Within DD-RSH-CAM, with the vacuum from r2SCAN+rVV10, h-boron nitride (0001) [No. 194] is found to have an EA (DD-RSH-CAM) of 0.44 eV and an IP (DD-RSH-CAM, most stable surface) of 7.24 eV. Measurements on BN (cubic, F-43m) find an electron affinity of -0.3 eV.